At the HSEsol level, orthorhombic Cs₂MgSe₂ in #72 shows a net magnetic moment of 0.0 μB/atom.
At the r2SCAN+rVV10 level, rhombohedral Sc₇NCl₁₂ in #148 (remark: the magnetic order is undecided) shows a net magnetic moment of 0.0 μB/atom.
At the DFT (r2SCAN) level, monoclinic V₂MoO₆ in #12 shows a net magnetic moment of 0.4 μB/atom.
According to DFT (r2SCAN), orthorhombic Na₅BiUO₈ in #47 has a net magnetic moment of 0.0 μB/atom.